DFT results

1. Hf₂WAg (P4/mmm): GGA-PBEsol elastic constant C13 117.7 GPa, elastic constant C33 159.4 GPa, elastic constant C44 69.53 GPa, Drude plasma energy (mean over directions) 4.803 eV, Drude plasma energy (in the basal plane) 4.782 eV, Drude plasma energy (along c) 4.845 eV
2. WZn2Ga (P4/mmm): GGA-PBEsol elastic constant C13 138.8 GPa, elastic constant C33 197.9 GPa, elastic constant C44 92.70 GPa, Drude plasma energy (mean over directions) 5.288 eV, Drude plasma energy (in the basal plane) 5.553 eV, Drude plasma energy (along c) 4.711 eV
3. Pd₂FeAu (P4/mmm): HSE (remark: doubtful: it relaxed to a cell whose proportions differ from the given one's by over 8%) elastic constant C13 141.6 GPa, elastic constant C33 197.6 GPa, elastic constant C44 51.65 GPa, largest spin moment on one atom 3.711 μB, Poisson's ratio (Hill average) 0.376, longitudinal speed of sound in a polycrystal 4.118 km/s
4. VGe₂ (I4/mmm): r²SCAN elastic constant C13 75.66 GPa, elastic constant C33 298.3 GPa, elastic constant C44 151.5 GPa, Poisson's ratio (Hill average) 0.187, longitudinal speed of sound in a polycrystal 6.311 km/s, transverse speed of sound in a polycrystal 3.914 km/s
5. KGaO₂ (I4̄2d): GGA-PBEsol elastic constant C13 52.17 GPa, elastic constant C33 60.69 GPa, elastic constant C44 38.48 GPa, Poisson's ratio (Hill average) 0.309, longitudinal speed of sound in a polycrystal 5.170 km/s, transverse speed of sound in a polycrystal 2.719 km/s
6. RbNbS₂ (P6̄m2): GGA-PBEsol elastic constant C13 33.08 GPa, elastic constant C33 171.9 GPa, elastic constant C44 42.93 GPa, Poisson's ratio (Hill average) 0.240, longitudinal speed of sound in a polycrystal 5.330 km/s, transverse speed of sound in a polycrystal 3.118 km/s
7. HfIn2Al (I-4m2): GGA-PBEsol elastic constant C13 52.91 GPa, elastic constant C33 171.0 GPa, elastic constant C44 59.82 GPa, Poisson's ratio (Hill average) 0.244, longitudinal speed of sound in a polycrystal 4.421 km/s, transverse speed of sound in a polycrystal 2.572 km/s
8. TiWAl (I4mm): GGA-PBEsol elastic constant C13 120.3 GPa, elastic constant C33 232.0 GPa, elastic constant C44 99.70 GPa, Drude plasma energy (mean over directions) 3.413 eV, Drude plasma energy (in the basal plane) 3.872 eV, Drude plasma energy (along c) 2.227 eV
9. ScAgS₂ (P3m1): HSE elastic constant C13 51.15 GPa, elastic constant C33 120.0 GPa, elastic constant C44 13.97 GPa, Poisson's ratio (Hill average) 0.351, longitudinal speed of sound in a polycrystal 4.883 km/s, transverse speed of sound in a polycrystal 2.341 km/s
10. V₂IrCu (P4/mmm): GGA-PBEsol elastic constant C13 193.6 GPa, elastic constant C33 266.2 GPa, elastic constant C44 138.0 GPa, Drude plasma energy (mean over directions) 5.901 eV, Drude plasma energy (in the basal plane) 6.442 eV, Drude plasma energy (along c) 4.633 eV
11. ordered In₀.₄Ga₀.₄Al₀.₂P (I4̄m2): GGA-PBEsol elastic constant C13 58.65 GPa, elastic constant C33 114.8 GPa, elastic constant C44 53.13 GPa, Poisson's ratio (Hill average) 0.273, Vickers hardness (empirical estimate) 6.249 GPa, longitudinal speed of sound in a polycrystal 5.665 km/s
12. Mo₂IrNi (P4/mmm): GGA-PBEsol elastic constant C13 225.8 GPa, elastic constant C33 468.7 GPa, elastic constant C44 185.5 GPa, Drude plasma energy (mean over directions) 6.112 eV, Drude plasma energy (in the basal plane) 6.515 eV, Drude plasma energy (along c) 5.214 eV
13. TlInRuH₆ (P312): GGA-PBEsol elastic constant C13 18.93 GPa, elastic constant C33 52.47 GPa, elastic constant C44 15.46 GPa, Poisson's ratio (Hill average) 0.317, longitudinal speed of sound in a polycrystal 3.327 km/s, transverse speed of sound in a polycrystal 1.723 km/s
14. PdAuAg (I4mm): GGA-PBEsol elastic constant C13 149.2 GPa, elastic constant C33 193.2 GPa, elastic constant C44 65.94 GPa, Drude plasma energy (mean over directions) 7.034 eV, Drude plasma energy (in the basal plane) 7.232 eV, Drude plasma energy (along c) 6.622 eV
15. CaMgBiCl (R3̄m): rVV10 elastic constant C13 24.78 GPa, elastic constant C33 64.03 GPa, elastic constant C44 24.00 GPa, Poisson's ratio (Hill average) 0.278
16. Ta2WV (P4/mmm): GGA-PBEsol elastic constant C13 171.9 GPa, elastic constant C33 336.9 GPa, elastic constant C44 52.55 GPa, Drude plasma energy (mean over directions) 7.756 eV, Drude plasma energy (in the basal plane) 7.730 eV, Drude plasma energy (along c) 7.807 eV
17. FeCu₂In₄ (I4/mmm): GGA-PBEsol (remark: not the ground state) elastic constant C13 79.29 GPa, elastic constant C33 143.1 GPa, elastic constant C44 38.39 GPa, largest spin moment on one atom 1.429 μB, Poisson's ratio (Hill average) 0.324, longitudinal speed of sound in a polycrystal 4.075 km/s
18. CdInPSe (R3m): GAM elastic constant C13 25.27 GPa, elastic constant C33 91.36 GPa, elastic constant C44 19.95 GPa, Poisson's ratio (Hill average) 0.282, longitudinal speed of sound in a polycrystal 3.995 km/s, transverse speed of sound in a polycrystal 2.200 km/s
19. CuPd₃Ni₄ (R3̄m): GGA-PBEsol elastic constant C13 127.8 GPa, elastic constant C33 363.7 GPa, elastic constant C44 76.50 GPa, highest zone-centre vibration of the computed cell 309.9 cm⁻¹, largest spin moment on one atom 0.743 μB, energy of mixing from PdNi and CuNi in the R-3m structure 1.074 meV/atom
20. MnAu₅ (P6̄2m): GGA-PBEsol elastic constant C13 121.3 GPa, elastic constant C33 226.1 GPa, elastic constant C44 31.31 GPa, largest spin moment on one atom 4.091 μB, Poisson's ratio (Hill average) 0.397, longitudinal speed of sound in a polycrystal 3.436 km/s
21. NbAgIn₂ (P4/mmm): HSE elastic constant C13 84.78 GPa, elastic constant C33 177.3 GPa, elastic constant C44 58.01 GPa, Poisson's ratio (Hill average) 0.289, longitudinal speed of sound in a polycrystal 4.523 km/s, transverse speed of sound in a polycrystal 2.464 km/s
22. Li2NbBiO6 (R-3): GGA-PBEsol elastic constant C13 92.86 GPa, elastic constant C33 207.2 GPa, elastic constant C44 90.54 GPa, Poisson's ratio (Hill average) 0.247, longitudinal speed of sound in a polycrystal 6.149 km/s, transverse speed of sound in a polycrystal 3.564 km/s
23. YPt₂Li (I4/mmm): GGA-PBEsol elastic constant C13 109.2 GPa, elastic constant C33 169.8 GPa, elastic constant C44 41.73 GPa, Drude plasma energy (mean over directions) 5.582 eV, Drude plasma energy (in the basal plane) 5.882 eV, Drude plasma energy (along c) 4.928 eV
24. Ru2CuNi (P4mm): GGA-PBEsol elastic constant C13 198.5 GPa, elastic constant C33 307.4 GPa, elastic constant C44 164.2 GPa, Drude plasma energy (mean over directions) 6.017 eV, Drude plasma energy (in the basal plane) 6.494 eV, Drude plasma energy (along c) 4.926 eV
25. Sc₂AgC (R3̄m): GGA-PBEsol elastic constant C13 75.66 GPa, elastic constant C33 111.8 GPa, elastic constant C44 42.20 GPa, Drude plasma energy (mean over directions) 3.774 eV, Drude plasma energy (in the basal plane) 4.101 eV, Drude plasma energy (along c) 3.014 eV
26. LaSc₂Ni (P4/mmm): GGA-PBEsol elastic constant C13 38.20 GPa, elastic constant C33 78.95 GPa, elastic constant C44 33.46 GPa, Drude plasma energy (mean over directions) 4.597 eV, Drude plasma energy (in the basal plane) 5.261 eV, Drude plasma energy (along c) 2.838 eV
27. MoRu₂Al (P4/mmm): GGA-PBEsol elastic constant C13 217.2 GPa, elastic constant C33 363.2 GPa, elastic constant C44 167.6 GPa, Poisson's ratio (Hill average) 0.288, longitudinal speed of sound in a polycrystal 6.675 km/s, transverse speed of sound in a polycrystal 3.642 km/s
28. ordered CdSe₀.₁₂₅Te₀.₈₇₅ (P4̄2m): GGA-PBEsol elastic constant C13 36.80 GPa, elastic constant C33 53.84 GPa, elastic constant C44 19.98 GPa, Poisson's ratio (Hill average) 0.349, longitudinal speed of sound in a polycrystal 3.251 km/s, transverse speed of sound in a polycrystal 1.564 km/s
29. HfIn₂Tl (I4̄m2): HSE elastic constant C13 47.25 GPa, elastic constant C33 129.2 GPa, elastic constant C44 40.25 GPa, Poisson's ratio (Hill average) 0.274, longitudinal speed of sound in a polycrystal 3.470 km/s, transverse speed of sound in a polycrystal 1.936 km/s
30. BaIn₂PbCl₆ (R3): GGA-PBEsol elastic constant C13 13.38 GPa, elastic constant C33 11.12 GPa, elastic constant C44 5.32 GPa, Poisson's ratio (Hill average) 0.390, longitudinal speed of sound in a polycrystal 2.222 km/s, transverse speed of sound in a polycrystal 0.943 km/s
31. Fe8Co2InSn (I4/mmm): GGA-PBEsol elastic constant C13 143.7 GPa, elastic constant C33 219.3 GPa, elastic constant C44 107.3 GPa, largest spin moment on one atom 2.594 μB, Poisson's ratio (Hill average) 0.302, longitudinal speed of sound in a polycrystal 5.448 km/s
32. YNiGa (P6̄m2): GGA-PBEsol elastic constant C13 73.62 GPa, elastic constant C33 101.2 GPa, elastic constant C44 44.17 GPa, Poisson's ratio (Hill average) 0.357, longitudinal speed of sound in a polycrystal 4.568 km/s, transverse speed of sound in a polycrystal 2.152 km/s